At the r2SCAN level, the Ca-In-Al compound Ca6In5Al (#65) shows a width of hyperbolic range of 0.00 eV and a mean interband ε2 from 800 to 2500 nm of 12. According to r2SCAN, the Sc-Ru-Pt compound Sc8Ru2Pt (#44) has a resistivity times mean free path along worst axis of 57.0 ×10⁻¹⁶ Ω m². According to r2SCAN, Sr3Au4Ge4 (Immm) has a width of hyperbolic range of 0.00 eV and a mean interband ε2 from 800 to 2500 nm of 39. According to r2SCAN, lanthanum tin sulfide (La5Sn3S) (#193) has a net magnetic moment of 0.10 μB per atom. According to r²SCAN+rVV10, Ga2Mg2S3Se2 (#164) has a quadrupole coupling size (Ga) of 30.7 MHz, a highest NQR line (Ga) of 15.4 MHz, a field gradient Vzz (Se) of -13.4 ×10²¹ V/m² and a field gradient's asymmetry (Se) of 0.00. According to r2SCAN, Cu2GdLaO2Se2 (#99) has a net magnetic moment of 0.00 μB per atom. At the r2SCAN level, the La-Ni-Pt-Zn compound La3NiPt2Zn3 (#189) shows an elastic constant (C11) of 100 GPa, an elastic constant (C12) of 64.6 GPa, an elastic constant (C13) of 76.0 GPa, an elastic constant (C33) of 138 GPa and an elastic constant (C44) of 38.8 GPa. According to r2SCAN, the Ca-Zn-Al compound Ca3ZnAl (#63) has an elastic constant (C11) of 58.0 GPa, an elastic constant (C12) of 21.1 GPa, an elastic constant (C13) of 12.7 GPa, an elastic constant (C22) of 40.8 GPa, an elastic constant (C23) of 20.1 GPa and an elastic constant (C33) of 55.4 GPa. According to r2SCAN, lithium aluminum molybdenum oxide (LiAlMo2O8) (#2) has an electrons per atom (filled shells, Al 3p) of 0.6, a band centre from the valence band top (filled shells, Al 3p) of -4.10 eV, an electrons per atom (filled shells, Mo 4d) of 3.4, a band centre from the valence band top (filled shells, Mo 4d) of -3.71 eV, an electrons per atom (filled shells, O 2p) of 4.8 and a band centre from the valence band top (filled shells, O 2p) of -2.12 eV. According to r²SCAN+U, francium gadolinium molybdenum oxide (FrGdMo2O8) (#13) has a field gradient Vzz (Mo) of -7.49 ×10²¹ V/m², a field gradient's asymmetry (Mo) of 0.42, a quadrupole coupling size (Mo) of 3.99 MHz and a highest NQR line (Mo) of 1.16 MHz. According to r2SCAN, barium mercury fluoride (Ba2HgF6) (#71) has an energy above hull of 42 meV/atom, a cohesive energy of 4.38 eV/atom, a density of 6.10 g/cm³ and a formation energy with spin-orbit coupling of -3.285 eV/atom. At the r2SCAN level, calcium molybdenum boride (CaMoB3) (#11) shows an elastic constant (C11) of 360 GPa, an elastic constant (C12) of 44.5 GPa, an elastic constant (C13) of 96.1 GPa, an elastic constant (C22) of 453 GPa, an elastic constant (C23) of 81.3 GPa and an elastic constant (C33) of 335 GPa. At the r2SCAN level, the Ti-Ir-Pd-Zn compound TiIrPdZn (#119) shows a plasma frequency of 4.63 eV, a rms Fermi velocity of 6.06 ×10⁵ m/s, a resistivity times mean free path of 14.2 ×10⁻¹⁶ Ω m², a lowest plasma frequency of 2.14 eV, a highest plasma frequency of 7.43 eV and a resistivity times mean free path along best axis of 5.63 ×10⁻¹⁶ Ω m². According to r²SCAN+rVV10, Y6InSi2Te3 (C2/m) has a colour CIELAB (L*) of 65, a colour CIELAB (a*) of 3, a colour CIELAB (b*) of 0.00 and a colour CIELAB (C*) of 3. At the r2SCAN level, VFeRuIr (Pmmm) shows an interband ε2 (0.5 eV) of 80, an interband ε2 (0.75 eV) of 58, an interband ε2 (1 eV) of 54, an interband ε2 (1.25 eV) of 53, an interband ε2 (1.5 eV) of 51 and an interband ε2 (2 eV) of 41. At the r²SCAN+rVV10 shifted to the HSE06 gap level, C12H12NaO12Sm (#20) shows a refractive index at 589 nm (along a) of 1.72, a refractive index at 589 nm (along b) of 1.82 and a refractive index at 589 nm (along c) of 1.58. At the r2SCAN level, Zn7Ga2 (P-31m) shows a formation energy of 0.06 eV per atom. According to HSE06, yttrium silver neptunium sulfide (Y2Ag2NpS6) (#12) has a calculated band gap of 2.27 eV. According to r²SCAN+rVV10, AsI (C2/m) has a volume of 32.5 Å³ per atom. At the r²SCAN+rVV10 level, Br5K2ORe (#107) shows an electrons per atom (filled shells, Br 4p) of 5.4 and a band centre from the valence band top (filled shells, Br 4p) of -2.83 eV. At the r2SCAN level, the Sc-Ir-Cu-In compound Sc2IrCuIn4 (#38) shows a states at the Fermi level of 0.39 per eV per atom. According to r2SCAN, the Cr-Mn-Rh compound CrMn2Rh (#123) has a net magnetic moment of 1.25 μB per atom. At the r2SCAN level, NiRhSn2 (P-3m1) shows a unscreened plasma energy of free electrons of 6.78 eV, a least unscreened plasma energy over polarisations of 4.80 eV, a lowest plasmon of 15.13 eV, a plasmonic quality −ε1/ε2 at 633 nm of 0.69, a sunlight absorbed by an opaque piece of 36 % and a daylight through a 10 nm film of 39 %. According to r2SCAN, the Nb-Pd-Ga compound Nb2PdGa3 (#194) has an elastic constant (C11) of 282 GPa, an elastic constant (C12) of 106 GPa, an elastic constant (C13) of 117 GPa, an elastic constant (C33) of 331 GPa and an elastic constant (C44) of 88.6 GPa.